Computed values

PBE predicts that Sr3HfTi2O9 (P4/mmm) (shear strain of +6.75% between the [100] and [001] directions) has a shear stress of 6.496 GPa. PBEsol predicts that AgCu2Al3 (P2/m) (shear strain of +0.75% between the [100] and [010] directions) (remark: doubtful) has a shear stress of 0.234 GPa. PBE gives Ga2NAs (P3m1) (+1.5% shear strain between [11-20] and [1-100]) a shear stress of 0.382 GPa. PBEsol gives Mn2CuAl (Pmmm) (+0.75% shear strain between [010] and [100]) (remark: doubtful) a shear stress of 0.957 GPa. PBEsol gives Cu3Se2 (P-421m) (+4.5% shear strain between [001] and [110]) (remark: doubtful) a shear stress of 1.117 GPa.